DFT results

r2SCAN run on RbKW2O6 [Fm-3m, No. 225] finished: density of states within about 0.4 eV of the Fermi level = 0.203 states/eV per atom
PBEsol run on Zr2Ta5C7 [P-1, No. 2], Hf replacing Ta (site 1 of 3), 1 in 10 finished: density of states within about 0.4 eV of the Fermi level = 0.285 states/eV per atom
PBEsol run on Nb4As3P [Cm], Sb substituting for P, 1 in 6 finished: density of states within about 0.4 eV of the Fermi level = 0.268 states/eV per atom
optB88-vdW run on TiMoSe4 [P-6m2] finished: density of states within about 0.4 eV of the Fermi level = 0.289 states/eV per atom